{"compound": "LiMgAlF6", "space_group": "P321", "method": "r2SCAN", "linear pressure coefficient of E_g [meV/GPa]": 87.3, "calculated dE_g/d ln V [eV]": -7.51, "calculated volume deformation potential of the minimum direct band gap [eV]": -7.94, "bulk modulus B [GPa]": 86.1}